crystal & space group & functional & result \\
\hline
ScMn6Ge6 & Immm & DFT (r2SCAN) & electrons per atom (filled shells, Ge 4p) 3.0; band centre from the Fermi level (filled shells, Ge 4p) -3.69 eV \\
RbWO(P$_{2}$O$_{7}$) & #14 & r²SCAN+U & mean Bader charge (Rb) 0.91 e; mean Bader charge (W) 2.93 e; mean Bader charge (P) 3.89 e; mean Bader charge (O) -1.45 e \\
Y$_{2}$NiAg & #123 & DFT (r2SCAN) & mean interband ε2 from 800 to 2500 nm 17 \\
TiPt2Cu2 & C2/m & DFT (r2SCAN) & shear modulus 71.1 GPa; Young's modulus 191 GPa; Poisson ratio 0.35; density 13.6 g/cm³; hydrostatic bulk modulus 207 GPa; universal anisotropy index 1.1 \\
chromium orthoniobate & #119 & r²SCAN+U & electron mass (in the ab plane) 0.38 m_e; electron mass (along c) 20 m_e \\
Zr6CBr12 & R-3 & r²SCAN+rVV10 & electrons per atom (filled shells, Zr 4d) 2.8; band centre from the valence band top (filled shells, Zr 4d) -3.82 eV; electrons per atom (filled shells, C 2p) 3.2; band centre from the valence band top (filled shells, C 2p) -4.70 eV; electrons per atom (filled shells, Br 4p) 5.3; band centre from the valence band top (filled shells, Br 4p) -4.96 eV \\
Mn$_{2}$Fe$_{2}$NiIrGa$_{2}$ & #115 & DFT (r2SCAN) & resistivity times mean free path along worst axis 74.2 ×10⁻¹⁶ Ω m² \\
Ba2CuGa3 & Pmm2 & DFT (r2SCAN) & net magnetic moment 0.11 μB/atom \\
Li2GeBr4 & Fdd2 & r²SCAN+rVV10 & field gradient Vzz (Li) 0.037 ×10²¹ V/m²; field gradient's asymmetry (Li) 0.16; quadrupole coupling size (Li) 0.035 MHz; highest NQR line (Li) 0.018 MHz; field gradient Vzz (Ge) 0.53 ×10²¹ V/m²; field gradient's asymmetry (Ge) 0.72 \\
AgInW2O8 & P2/c & r²SCAN shifted to the HSE06 gap & refractive index at long wavelengths 2.21; electronic permittivity 4.88; refractive index at 589 nm 2.29; birefringence at long wavelengths 0.132; birefringence at 589 nm 0.157; Abbe number 19 \\
Li4MnV3(PO4)4 & Pm & r²SCAN+U & mean Bader basin volume (Li) 3.1 Å³; mean Bader basin volume (Mn) 10.3 Å³; mean Bader basin volume (V) 10.8 Å³; mean Bader basin volume (P) 2.8 Å³; mean Bader basin volume (O) 14.3 Å³ \\
zinc perrhenate & #164 & r²SCAN+rVV10 & calculated least direct gap with spin-orbit coupling 4.48 eV \\